Calculations on interstitial Mn in beta-Ga2O3 (space group C2/m) (in the lowest form on its migration path) with PBEsol (remark: a rival form or path lies close; not checked against measurements) yield an Ω_rel for q = +3 with E_F at the valence-band maximum of 16.1 Å³ and a V_rel (q = +3, E_F = CBM) of 38.0 Å³. With DD-PBE0 on HSE06 geometries, we obtain for La on Hf's site next to a vacancy of O in monoclinic HfO2 (space group P21/c) (charge -2, spin 1/2, on the O site with 3 Hf at a mean 2.08 Å, about C1 symmetry, nucleus: Hf with 7 O at 2.10 to 2.24 Å, 3.27 Å from the atom with the most spin) (remark: hardly checked against measurements for such a metal; the orbital term is left out, and may be large; the isotropic part lacks core polarization) a Hf-177 isotropic HFCC of -12.3 MHz and a ¹⁷⁷Hf dipolar HFC A_dip (A∥ = A_iso + 2A_dip) of 4.55 MHz. With transition-state theory on r2SCAN+rVV10, we obtain for isopropoxodimethylaluminium adsorbed on a full inhibitor layer of acetylacetone (enol) (bound by Hacac → C5H7O2* + ½ H2; 2.7 per nm²), less one molecule per cell, on bare (110) face of tungsten (1.48 nm² surface unit cell) (remark: not checked against measurements; with estimated vibrations) a k_B T² d ln k_des/dT for molecular desorption at 250 °C of 2.55 eV, a log10 of the prefactor of molecular desorption in s⁻¹ at 250 °C of 19.9, a log10 k_des (k_des in s⁻¹) for desorption of the intact molecule at 150 °C of -10.5, a log10 k_des (k_des in s⁻¹) for desorption of the intact molecule at 250 °C of -4.6 and a log10 k_des (k_des in s⁻¹) for desorption of the intact molecule at 350 °C of -0.7. Calculations on the reaction cyclo[CCCH2CH2CCCH2CH]* + O* → cyclo[CCCH2CHCCCHCH2]* + OH* on Rh(211) with harmonic transition-state theory on optB88-vdW//rev-vdW-DF2 (remark: the same calculation in rev-vdW-DF2 missed its lab check on barriers) yield a log10 k_fwd (s⁻¹ per site, unit coverages) at 200 °C of -0.6, a log10 k_fwd (s⁻¹ per site, unit coverages) at 300 °C of 1.8, a log10 k_fwd (s⁻¹ per site, unit coverages) at 400 °C of 3.5 and a log10(k_rev/s⁻¹) at 300 °C, per site at unit coverages of 0.2. Calculations on tetrakis(dimethylamido)hafnium adsorbed on a full inhibitor layer of aniline (bound by aniline → C6H6N* + ½ H2; 2.6 per nm²) on bare (110) face of molybdenum (10 Pa gas pressure, 1.54 nm² cell) with transition-state theory on rev-vdW-DF2//r2SCAN+rVV10 (remark: not checked against measurements; with estimated vibrations) yield a common logarithm of the fraction of sites occupied by the intact molecule at equilibrium at 250 °C, disregarding reactions of -8.8. With r2SCAN+rVV10, we obtain for WCl5 on hydroxylated α-Al2O3(0001) with 15.3 bridging OH per nm² (non-dissociative adsorption, θ = 0.73 nm⁻²) (remark: at best metastable, as a reacted form is lower in r2SCAN+rVV10; a bond of the surface opens) a shortest adsorbate–surface W–O distance of 2.02 angstrom, a shortest O-H···Cl hydrogen bond length, from surface H to acceptor Cl of 2.17 angstrom and a largest W-Cl bond length change, adsorbed minus free molecule of 0.123 angstrom. With HSE06, we obtain for a complex of the H interstitial and a C-on-Si antisite (H_i–C_Si) in 4H-silicon carbide (space group P63mc) (4H polytype, charge 0, spin 1/2, on the hexagonal site of Si, about Cs symmetry, nucleus: C with 3 C at 1.57 Å and 1 H at 1.65 Å, part of the defect and with the most spin) a ¹³C hyperfine A-tensor eigenvalue closest to zero of 41.8 MHz, a ¹³C hyperfine principal value A_2 (intermediate in magnitude) of 41.9 MHz, a largest-magnitude principal value of the ¹³C hyperfine tensor of 226 MHz and a core contribution to A_iso(¹³C) of -74.2 MHz. Calculations on the gas-phase dissociation CuCl⁺ → Cu⁺ + Cl with ωB97M-V//ωB97X-D3(BJ) (remark: not checked against measurements) yield an energy change on dissociation at 0 K of 1.45 eV.